Computed values

ScAuGe (#186) / DFT (PBE) (remark: doubtful) / density of states within about 0.2 eV of the Fermi level 0.186 states/eV per atom
MnFe2 (#164) / DFT (PBE) / volume 10 Å³ per atom